Relaxed structures from a DFT study of Fe on Al's site at the As core of the 30° Shockley partial in AlAs (F-43m)

They can include metastable forms and reference structures, such as a clean host or a free molecule. Learned potentials proposed many of the starting structures, and made any amorphous part.

The defect in the dipole's cell (Al287As288Fe, charge -1, net moment 4 μB), relaxed in r2SCAN:
576
Lattice="21.4726 -19.6914 0.9582 20.3661 19.6914 -0.876 0 0 16.0645" pbc="T T T"
As 12.513 9.419 -0.377
Al 14.85 10.23 -0.254
Al 28.772 10.252 -0.314
As 17.216 6.14 -0.206
As 24.187 6.133 -0.176
Al 19.54 6.952 -0.173
Al 26.5 6.952 -0.231
As 19.514 9.409 -0.186
As 26.468 9.406 -0.234
Al 21.836 10.226 -0.181
As 14.878 12.693 -0.228
Al 17.212 13.51 -0.152
Al 24.154 13.504 -0.177
Al 24.256 3.677 -0.12
As 21.837 12.683 -0.144
As 17.277 15.97 -0.063
As 24.166 15.961 -0.09
Al 15.214 0.408 0.037
Al 22.065 0.4 0.027
Al 19.611 16.805 -0.04
As 12.973 -0.463 0.129
Al 26.908 -2.86 0.222
Al 12.964 -2.932 0.277
As 29.342 -6.951 0.382
As 10.727 -3.859 0.419
As 31.693 -3.597 0.37
Al 10.748 -6.25 0.468
Al 31.671 -6.081 0.473
As 8.41 -7.003 0.593
Al 6.105 -2.899 0.708
Al 34.048 -2.819 0.827
As 6.159 -0.423 0.864
Al 3.923 0.44 0.961
As 41.28 -0.422 1.066
Al 38.982 0.41 1.13
As 34.212 -0.375 1.226
As 4.236 2.888 1.21
Al 6.598 3.685 1.278
As 6.654 6.149 1.376
Al 34.545 3.75 1.476
As 34.586 6.198 1.51
As 32.237 3.021 1.634
Al 9.001 6.934 1.553
Al 11.347 10.267 1.609
As 11.438 2.82 1.666
As 13.706 6.14 1.708
Al 29.955 7.013 1.657
As 29.939 9.457 1.675
As 9.579 -0.59 1.797
Al 13.758 3.677 1.783
Al 27.724 3.685 1.827
As 20.708 6.134 1.842
As 27.663 6.145 1.77
Al 16.037 6.954 1.789
Al 23.026 6.95 1.832
As 16.023 9.415 1.767
As 22.995 9.407 1.823
Al 18.351 10.229 1.82
Al 25.311 10.225 1.781
As 25.304 12.68 1.815
As 30.08 -0.428 1.918
As 18.456 2.861 1.89
As 25.42 2.86 1.893
Al 20.773 3.677 1.902
As 18.366 12.689 1.858
Al 20.69 13.51 1.874
Al 23.058 16.805 1.94
As 23.255 -0.421 2.037
Al 25.56 0.403 2.003
As 20.737 15.97 1.964
As 16.301 -0.415 2.097
Al 11.764 0.397 2.062
Al 18.602 0.407 2.051
As 18.76 -16.817 2.208
Al 21.076 -15.987 2.17
As 21.144 -13.526 2.247
Al 21.138 -6.148 2.248
As 21.08 -3.691 2.177
Al 16.429 -2.874 2.204
Al 23.396 -2.875 2.181
Al 16.527 -12.689 2.306
Al 23.468 -12.707 2.256
As 16.531 -10.234 2.329
As 23.492 -10.246 2.282
Al 18.844 -9.42 2.284
Al 25.819 -9.431 2.325
As 18.823 -6.963 2.265
As 25.812 -6.97 2.296
Al 14.175 -6.16 2.347
As 14.135 -3.704 2.294
As 28.098 -3.688 2.271
Al 30.421 -2.829 2.306
Al 32.213 0.669 2.302
Al 28.14 -6.146 2.366
Al 9.578 -2.991 2.374
As 30.496 -10.276 2.468
Al 11.895 -9.445 2.462
As 11.879 -7.003 2.49
As 32.84 -6.945 2.513
Al 7.248 -6.191 2.608
Al 35.185 -6.158 2.728
As 7.262 -3.744 2.67
As 35.241 -3.697 2.816
Al 7.512 0.408 2.76
Al 37.596 -2.886 2.911
As 2.842 -0.421 2.978
Al 0.554 0.419 3.035
As 37.82 -0.431 3.116
Al 35.518 0.373 3.215
As 7.813 2.829 3.275
As 35.665 2.855 3.444
Al 33.433 6.996 3.539
Al 10.184 3.59 3.605
As 10.181 6.077 3.592
As 12.513 9.418 3.641
Al 31.144 3.826 3.675
As 31.103 6.258 3.662
Al 12.51 6.94 3.693
Al 28.783 10.253 3.698
As 14.943 2.856 3.83
As 28.888 2.86 3.824
As 17.212 6.134 3.812
As 24.192 6.137 3.838
Al 19.538 6.949 3.844
Al 26.504 6.962 3.781
As 19.517 9.409 3.83
As 26.473 9.418 3.78
Al 14.848 10.234 3.763
Al 21.839 10.228 3.835
As 14.869 12.7 3.791
Al 24.169 13.512 3.839
As 21.948 2.859 3.919
Al 17.273 3.674 3.881
Al 24.256 3.679 3.893
As 21.849 12.689 3.871
Al 17.204 13.511 3.868
As 24.219 15.976 3.917
As 26.688 -0.42 4.045
Al 22.092 0.403 4.033
Al 28.992 0.383 3.963
As 17.258 15.971 3.964
Al 19.589 16.804 3.983
As 19.794 -0.419 4.052
Al 15.084 0.404 4.077
As 22.222 -16.81 4.173
Al 17.601 -15.995 4.23
Al 24.554 -15.983 4.183
As 17.609 -3.696 4.207
As 24.576 -3.696 4.211
Al 19.913 -2.874 4.177
Al 26.898 -2.868 4.246
As 12.756 -0.43 4.191
As 17.669 -13.53 4.299
As 24.627 -13.521 4.268
Al 19.984 -12.706 4.262
Al 26.962 -12.707 4.332
As 20.002 -10.244 4.289
As 26.996 -10.24 4.348
Al 15.375 -9.427 4.349
Al 22.322 -9.427 4.286
As 15.356 -6.975 4.336
As 22.307 -6.967 4.265
Al 17.661 -6.152 4.275
Al 24.631 -6.153 4.29
Al 12.954 -2.887 4.29
As 13.071 -10.256 4.437
As 29.346 -6.946 4.398
As 31.707 -3.588 4.382
Al 29.332 -9.423 4.452
Al 10.695 -6.142 4.481
Al 31.676 -6.077 4.487
As 10.643 -3.658 4.487
As 8.397 -6.988 4.607
Al 6.18 -2.898 4.719
Al 34.085 -2.849 4.83
As 6.423 -0.429 4.832
Al 32.283 0.668 4.891
Al 4.092 0.412 4.951
As 41.214 -0.423 5.097
Al 38.919 0.413 5.167
As 4.264 2.873 5.218
As 34.422 -0.442 5.26
Al 6.614 3.678 5.276
As 6.662 6.144 5.382
Al 34.569 3.753 5.476
As 34.595 6.2 5.528
Al 9.004 6.936 5.564
Al 11.346 10.268 5.624
As 11.394 2.787 5.705
As 32.28 2.999 5.654
As 13.694 6.12 5.728
Al 29.95 7.02 5.687
As 29.937 9.462 5.696
Al 13.737 3.651 5.808
Al 27.714 3.689 5.816
As 27.659 6.149 5.783
Al 16.029 6.944 5.805
Al 23.028 6.948 5.847
As 16.019 9.407 5.78
As 22.994 9.405 5.839
Al 18.349 10.225 5.835
Al 25.31 10.218 5.8
As 25.298 12.672 5.837
As 18.463 2.862 5.904
As 25.412 2.86 5.906
Al 20.779 3.677 5.917
As 20.71 6.134 5.858
As 18.368 12.685 5.869
Al 20.693 13.509 5.886
Al 23.069 16.808 5.94
As 30.276 -0.362 5.961
Al 18.623 0.407 6.037
Al 25.528 0.404 6.034
As 20.747 15.97 5.967
As 16.329 -0.422 6.054
As 23.231 -0.423 6.065
As 18.745 -16.816 6.226
Al 21.064 -15.985 6.189
As 21.08 -3.693 6.199
Al 16.44 -2.879 6.203
Al 23.394 -2.877 6.201
As 21.139 -13.524 6.264
Al 16.534 -12.687 6.322
Al 23.462 -12.699 6.274
As 23.492 -10.238 6.299
Al 18.846 -9.42 6.303
Al 25.821 -9.423 6.345
As 18.824 -6.964 6.286
As 25.82 -6.959 6.313
Al 14.187 -6.172 6.345
Al 21.138 -6.149 6.268
As 14.146 -3.717 6.274
As 28.123 -3.666 6.283
Al 30.452 -2.793 6.319
Al 11.658 0.383 6.268
As 16.535 -10.234 6.35
Al 11.897 -9.456 6.444
As 11.886 -7.013 6.436
Al 28.151 -6.131 6.382
As 30.497 -10.276 6.483
As 32.837 -6.943 6.53
Al 7.242 -6.213 6.641
Al 9.542 -3.014 6.614
As 7.233 -3.768 6.724
Al 35.18 -6.156 6.755
As 35.226 -3.695 6.859
Al 37.578 -2.878 6.94
As 2.868 -0.414 6.927
Al 0.572 0.419 7.006
Al 7.367 0.435 6.967
As 37.768 -0.419 7.176
As 9.541 -0.608 7.254
Al 35.468 0.434 7.305
As 7.779 2.859 7.308
As 35.664 2.893 7.474
Al 10.166 3.604 7.639
As 10.173 6.087 7.61
Al 33.428 7.002 7.552
Al 31.121 3.762 7.666
As 31.112 6.212 7.668
Al 12.506 6.942 7.71
As 12.513 9.419 7.656
Al 28.773 10.242 7.72
As 14.965 2.857 7.843
As 28.854 2.885 7.83
As 17.217 6.141 7.827
Al 26.5 6.95 7.801
As 19.515 9.41 7.846
As 26.467 9.405 7.799
Al 14.85 10.23 7.779
As 14.877 12.693 7.805
Al 29.028 0.436 7.914
As 21.946 2.857 7.938
Al 17.283 3.685 7.893
Al 24.257 3.677 7.913
As 24.187 6.133 7.857
Al 19.542 6.952 7.859
Al 21.837 10.226 7.852
As 21.838 12.684 7.888
Al 17.211 13.51 7.88
Al 24.155 13.501 7.859
As 24.175 15.96 7.936
As 26.726 -0.411 8.032
As 17.275 15.97 7.97
Al 19.609 16.805 7.993
As 19.761 -0.416 8.079
Al 15.236 0.412 8.07
Al 22.068 0.4 8.06
As 22.228 -16.81 8.181
Al 24.561 -15.985 8.188
As 17.599 -3.691 8.223
As 24.584 -3.69 8.226
Al 19.905 -2.872 8.193
As 12.992 -0.464 8.157
Al 17.607 -15.987 8.255
As 17.671 -13.524 8.319
As 24.63 -13.524 8.275
Al 19.985 -12.703 8.282
Al 26.966 -12.718 8.343
As 20.005 -10.242 8.307
Al 22.325 -9.424 8.305
As 22.312 -6.965 8.282
Al 17.652 -6.149 8.292
Al 24.635 -6.148 8.306
Al 13.02 -2.93 8.302
Al 26.908 -2.86 8.255
As 26.996 -10.249 8.362
Al 15.366 -9.426 8.366
As 15.343 -6.97 8.355
As 29.342 -6.95 8.415
As 31.692 -3.597 8.403
As 13.053 -10.237 8.453
Al 29.33 -9.428 8.467
Al 10.752 -6.311 8.492
Al 31.671 -6.081 8.506
As 10.784 -3.901 8.475
As 8.405 -7.01 8.628
Al 6.113 -2.904 8.753
Al 34.047 -2.819 8.86
As 6.154 -0.429 8.893
Al 3.915 0.441 8.996
As 41.278 -0.422 9.101
Al 38.979 0.411 9.164
As 4.237 2.887 9.242
As 34.212 -0.375 9.259
Al 6.6 3.682 9.312
As 6.654 6.146 9.408
Al 34.545 3.75 9.509
As 34.585 6.199 9.545
Al 9.001 6.934 9.588
Al 11.347 10.266 9.642
As 11.438 2.813 9.699
As 32.237 3.022 9.667
As 13.705 6.137 9.741
Al 29.955 7.013 9.69
As 29.939 9.457 9.711
As 9.601 -0.629 9.788
Al 13.759 3.675 9.817
As 27.663 6.145 9.803
Al 16.037 6.953 9.822
As 16.022 9.414 9.799
Al 25.312 10.224 9.817
As 25.304 12.678 9.85
As 18.457 2.862 9.923
As 25.42 2.86 9.925
Al 20.774 3.677 9.935
Al 27.724 3.685 9.86
As 20.708 6.134 9.875
Al 23.026 6.95 9.865
As 22.995 9.407 9.856
Al 18.351 10.229 9.853
As 18.366 12.689 9.89
Al 20.691 13.51 9.907
As 30.08 -0.428 9.951
Al 25.561 0.403 10.036
As 20.74 15.97 9.992
Al 23.062 16.804 9.972
As 16.305 -0.415 10.134
As 23.255 -0.421 10.07
Al 11.787 0.393 10.092
Al 18.605 0.408 10.085
As 18.759 -16.817 10.241
Al 21.075 -15.987 10.204
As 21.08 -3.691 10.212
Al 16.447 -2.873 10.232
Al 23.396 -2.875 10.215
As 21.143 -13.526 10.28
Al 16.527 -12.689 10.34
Al 23.467 -12.707 10.289
As 23.491 -10.245 10.315
Al 18.844 -9.42 10.317
As 18.823 -6.963 10.299
As 25.812 -6.969 10.329
Al 21.138 -6.148 10.282
As 14.159 -3.711 10.32
As 28.098 -3.688 10.304
Al 30.421 -2.829 10.339
Al 32.213 0.67 10.335
As 16.531 -10.234 10.364
Al 25.819 -9.43 10.359
Al 14.182 -6.168 10.375
Al 28.14 -6.146 10.399
Al 9.593 -3.038 10.422
As 30.496 -10.277 10.501
Al 11.899 -9.454 10.491
As 11.886 -7.014 10.52
As 32.84 -6.945 10.546
Al 7.249 -6.197 10.654
As 7.266 -3.749 10.71
Al 35.185 -6.158 10.761
As 35.241 -3.697 10.849
Al 7.507 0.4 10.785
Al 37.595 -2.886 10.944
As 2.843 -0.422 11.012
As 37.818 -0.431 11.149
Al 0.554 0.418 11.068
Al 35.517 0.374 11.248
As 7.821 2.82 11.303
As 35.665 2.856 11.477
Al 10.191 3.586 11.646
As 10.181 6.074 11.624
Al 33.432 7.001 11.573
Al 31.143 3.827 11.708
As 31.102 6.26 11.695
Al 12.51 6.938 11.727
As 12.513 9.416 11.673
Al 28.782 10.262 11.734
As 17.211 6.132 11.844
Al 26.504 6.963 11.814
As 26.475 9.418 11.814
Al 14.848 10.233 11.796
As 14.869 12.699 11.823
As 14.941 2.853 11.864
As 28.888 2.861 11.857
Al 17.271 3.672 11.914
Al 24.255 3.679 11.926
As 24.193 6.137 11.871
Al 19.537 6.949 11.877
As 19.516 9.408 11.862
Al 21.839 10.229 11.868
As 21.85 12.689 11.903
Al 17.204 13.511 11.9
Al 24.17 13.514 11.877
As 24.222 15.978 11.944
Al 28.992 0.384 11.996
As 21.947 2.859 11.951
As 17.259 15.971 11.995
Al 19.592 16.803 12.013
As 19.793 -0.419 12.087
As 26.688 -0.42 12.078
Al 15.07 0.401 12.109
Al 22.09 0.403 12.067
As 22.223 -16.81 12.205
Al 24.555 -15.983 12.217
As 17.606 -3.694 12.245
As 24.575 -3.696 12.245
Al 19.91 -2.874 12.212
As 12.743 -0.435 12.227
Al 17.601 -15.994 12.264
As 17.669 -13.529 12.333
As 24.628 -13.522 12.3
Al 19.983 -12.705 12.296
As 20.001 -10.244 12.323
Al 22.321 -9.426 12.319
As 22.306 -6.966 12.299
Al 17.658 -6.15 12.308
Al 24.63 -6.153 12.323
Al 12.956 -2.898 12.304
Al 26.897 -2.867 12.279
Al 26.963 -12.709 12.365
As 26.996 -10.242 12.38
Al 15.373 -9.424 12.383
As 15.352 -6.972 12.373
As 29.346 -6.946 12.431
As 31.707 -3.588 12.414
As 13.068 -10.251 12.475
Al 29.332 -9.424 12.485
Al 10.702 -6.128 12.51
Al 31.676 -6.077 12.52
As 10.671 -3.669 12.498
As 8.402 -6.982 12.648
Al 6.192 -2.899 12.779
Al 34.085 -2.85 12.862
As 6.438 -0.429 12.866
Al 32.283 0.669 12.924
Al 4.106 0.411 12.981
As 41.215 -0.423 13.129
Al 38.92 0.413 13.199
As 4.267 2.872 13.249
As 34.422 -0.442 13.293
Al 6.619 3.67 13.312
As 6.665 6.139 13.411
Al 34.568 3.756 13.509
As 34.594 6.203 13.562
Al 9.006 6.934 13.597
As 11.39 2.771 13.737
As 32.28 3 13.687
Al 29.95 7.025 13.719
As 29.937 9.465 13.73
Al 11.347 10.268 13.656
Al 13.728 3.644 13.841
Al 27.714 3.69 13.849
As 13.692 6.115 13.761
As 27.659 6.15 13.815
Al 16.027 6.942 13.837
As 16.018 9.405 13.812
Al 25.309 10.22 13.833
As 18.461 2.861 13.937
As 25.412 2.861 13.938
Al 20.777 3.676 13.95
As 20.709 6.132 13.89
Al 23.026 6.947 13.879
As 22.993 9.403 13.871
Al 18.349 10.224 13.867
As 18.368 12.685 13.901
As 25.3 12.67 13.871
Al 20.693 13.509 13.918
As 30.276 -0.362 13.993
As 20.749 15.97 13.998
Al 23.073 16.807 13.971
As 16.318 -0.422 14.088
As 23.231 -0.424 14.098
Al 18.613 0.406 14.07
Al 25.528 0.404 14.066
Al 21.065 -15.986 14.221
As 21.076 -3.692 14.234
Al 16.422 -2.88 14.24
Al 23.391 -2.877 14.234
As 18.745 -16.816 14.258
As 21.14 -13.524 14.296
Al 23.463 -12.7 14.306
As 23.492 -10.238 14.33
Al 18.844 -9.418 14.336
As 18.82 -6.962 14.321
As 25.821 -6.96 14.345
Al 21.135 -6.149 14.301
As 14.128 -3.707 14.314
As 28.123 -3.667 14.316
Al 11.599 0.349 14.31
Al 16.532 -12.684 14.356
As 16.532 -10.23 14.385
Al 25.822 -9.423 14.376
Al 14.174 -6.16 14.379
Al 28.151 -6.131 14.414
Al 30.452 -2.793 14.351
As 30.498 -10.278 14.514
Al 11.893 -9.439 14.481
As 11.877 -6.999 14.477
As 32.837 -6.944 14.562
Fe 9.526 -2.99 14.561
Al 7.241 -6.185 14.681
Al 35.181 -6.157 14.787
As 7.236 -3.755 14.775
As 35.228 -3.695 14.89
Al 37.58 -2.878 14.972
As 2.874 -0.415 14.955
Al 0.578 0.418 15.036
Al 7.412 0.427 15.011
As 37.769 -0.42 15.207
As 9.529 -0.698 15.271
Al 35.468 0.434 15.336
As 7.78 2.86 15.344
As 35.664 2.893 15.505
As 10.174 6.085 15.642
Al 33.426 7.008 15.586
Al 10.164 3.601 15.667
Al 31.121 3.763 15.698
As 31.111 6.213 15.7
Al 12.506 6.942 15.742
Al 29.028 0.436 15.946
As 14.961 2.856 15.875
As 28.854 2.886 15.862
Al 17.279 3.684 15.925
As 21.945 2.856 15.97
As 19.757 -0.416 16.109
As 26.727 -0.411 16.064
As 22.23 -16.811 16.212
Al 24.563 -15.985 16.219
Al 19.896 -2.872 16.227
Al 17.608 -15.987 16.287
As 24.631 -13.524 16.306
Al 19.986 -12.703 16.313
As 20.006 -10.242 16.339
Al 22.325 -9.424 16.336
As 22.312 -6.965 16.314
Al 17.645 -6.147 16.326
Al 24.635 -6.149 16.337
As 17.587 -3.689 16.259
As 24.585 -3.69 16.258
As 17.672 -13.524 16.351
Al 26.968 -12.719 16.373
As 26.997 -10.25 16.393
Al 15.361 -9.419 16.399
As 15.335 -6.963 16.389
As 13.049 -10.23 16.487
Al 29.331 -9.428 16.499
